Simulation summary

ordered In0.375Al0.625P0.75Sb0.25 (Cm), neutral Cu at an interstitial site (Cu_i), vs. pure elements, 48 atoms/cell; r²SCAN (remark: doubtful: a label or description may not fit the structure that was computed); E_form 1.51 eV
Mg4NiCu2 (R-3m), (0001) surface, 14.0 Å film; GGA-PBEsol; E_surf 0.89 J/m²
Sc2NiAg (P4/mmm), neutral Sc monovacancy (V_Sc), vs. pure elements, 32 atoms/cell; SevenNet-l3i5 (machine-learned potential); E_form 1.29 eV
GeAs2Te4 (R-3m); r2SCAN+rVV10; a-axis lattice constant 4.084 Å; unit-cell parameter c 40.35 Å [experimental value: a = 4.083, c = 40.38 Å (trigonal)]
BaAu2Ga2 (I4/mmm), neutral Ga-on-Au antisite defect (Ga_Au), vs. pure elements, 25 atoms/cell; HSE (remark: doubtful: it includes the strain energy of another functional's geometry); E_form -0.05 eV
Rb2H2Te (010) (C2/c), t_film = 5.9 Å; GGA-PBEsol; VBM depth below vacuum 3.37 eV
RuPt3 (110) (P4/mmm), t_film = 9.7 Å; LDA (remark: doubtful); density of states N(E) averaged over approximately EF ± 0.2 eV 1.306 states/eV per atom
ordered InTe0.25Se0.375S0.375, Se-site N (N_Se) (site 3 of 3) in a sheet, substituted fraction x = 1/6; HSEsol; calculated energy gap between occupied and unoccupied states 1.032 eV; total spin magnetic moment of the cell 1 μB; maximum spin magnetic moment on a single atom 0.667 μB
WAs2 (010) (C2/m), t_film = 6.6 Å; GGA-PBEsol; E_surf 1.58 J/m²
Ti2Ni (Fd-3m); LDA (remark: doubtful: it includes the strain energy of another functional's geometry); E_form -0.27 eV per atom [experimental value: formation enthalpy = -83.68 kJ/mol (298 K)]
LaAuZn2In (I-4m2); HSE; calculated band gap 0.00 eV
ordered In0.6Al0.4P0.6As0.4 (100) (Imm2), t_film = 4.1 Å; sX-LDA; electron affinity (EA) 3.74 eV
LaPdIn (P31m); r2SCAN+SOC; density of states N(E) averaged over approximately EF ± 0.4 eV 0.656 states/eV per atom
Na2HgF4 (010) (C2/m), t_film = 6.8 Å; HSE; electron affinity (EA) 3.58 eV
CaPdAs2 (Cmcm), (001) surface, 9.3 Å film; GGA-PBEsol; work function φ 4.07 eV
SrIrSi (P4/nmm), (100) surface, 12.2 Å film; r²SCAN; density of states N(E) averaged over approximately EF ± 0.2 eV 0.615 states/eV per atom
LiBaPO4 (Cc), Sb substituting for P, 1 in 6; MS-PBEl (remark: doubtful: it includes the strain energy of another functional's geometry); substitutional energy 5.75 eV
Ca2LaAg2Ge2 (R-3m); HSE (remark: doubtful: it includes the strain energy of another functional's geometry); E_form -0.52 eV per atom
Ag2Cu2TeO6 (C2/m), (010) surface, 8.8 Å film; HSEsol (remark: not the ground state); net spin moment 0.18 μB/atom
NiAl7 (Fm-3m), neutral Al vacancy (next to 12 Al), 64-atom cell, Al-rich; BEEF-vdW; E_form 0.60 eV
Cu2HfS3 (100) (P21/m), t_film = 12.1 Å; HSE12s+SOC; calculated Eg^dir 1.588 eV
ordered Hf0.5Zr1.5N (Amm2); r2SCAN+SOC (remark: doubtful: it includes the strain energy of another functional's geometry); E_form -1.38 eV per atom
W4SeS2Te5 (Cm); rev-vdW-DF2; electron effective mass 0.47 mₑ
Sc5SiS5 (100) (C2/m), t_film = 16.5 Å; r²SCAN; E_surf 1.57 J/m²
YB6 (110) (Pm-3m), t_film = 8.6 Å; r2SCAN+SOC (remark: doubtful: it includes the strain energy of another functional's geometry); E_surf 2.87 J/m²
AuCu2GaTe4 (Amm2); GGA-PBEsol; average volume per atom 26.6 Å³/atom
CrGe2 (001) (Pnma), t_film = 8.2 Å; HSE12 (remark: doubtful); work function φ 4.13 eV
ordered CaAuAs0.5Sb0.5 (P3m1), neutral Au-on-As antisite defect (Au_As), vs. pure elements, 24 atoms/cell; PET-MAD-S 1.6 (machine-learned potential); E_form 0.86 eV
CrRh2Pt3 (Cm); GGA-PBEsol; density of states N(E) averaged over approximately EF ± 0.4 eV 1.338 states/eV per atom; spin polarization around the Fermi energy 9.75 %; maximum spin magnetic moment on a single atom 0.675 μB
Hf2ZrRhAu2Al3 (Amm2), Zr-site Ta (Ta_Zr), substituted fraction x = 1/4; r²SCAN; a-axis lattice constant 4.097 Å; unit cell dimension b 11.62 Å; unit-cell parameter c 6.682 Å; ⟨dNN⟩ (dopant site, 11-fold coordination) 2.981 Å; atomic volume change ΔΩ/Ω0 -0.792 %
Ir4Ag2Rh (Cmcm); r²SCAN; average bond length from Ag to its 12 closest atoms 2.821 Å
In5N2P2Sb (I-4m2), (100) surface, 5.9 Å film; HSE; work function φ 4.21 eV